DFT results

formula, symmetry, case, method, result
Al1 Bi1 Cu2 Se4, I-42m, -, hybrid DFT (HSE06), energy at which optical absorption first reaches 10 per micrometre 2.090 eV; spectral reflectance at 589 nm 32.07 %; refractive index n (λ = 589 nm) 3.535; optical extinction coefficient at a wavelength of 589 nm 0.501; refractive index n (λ = 193 nm) 2.086; optical extinction coefficient at a wavelength of 193 nm 1.916
Mg1 Mn1 Se2, P-4m2, "+2% biaxial strain parallel to (001), zero out-of-plane strain", DFT-LDA, "harmonic mean of the directional hole effective masses 0.331 m_0; largest atomic spin magnetic moment 4.163 μB; E_MCA (positive: easy axis, negative: easy plane) 0.030 meV/atom; MCA energy density (+ easy axis, − easy plane) 0.183 MJ/m³; local orbital moment on the most magnetic species 0.018 μB"